Q: What does B3PW91 give for Bi3In3TeSe5 (Cm) (remark: doubtful: it includes the strain energy of another functional's geometry)?
A: The energy relative to the composition-weighted average of InBiTe2 and InBiSe2 in their R3m forms is 7.378 meV per atom.

Q: What does B3PW91 give for Bi3In3Te5Se (Cm) (remark: doubtful: it includes the strain energy of another functional's geometry)?
A: The energy relative to the composition-weighted average of InBiTe2 and InBiSe2 in their R3m forms is 7.906 meV per atom.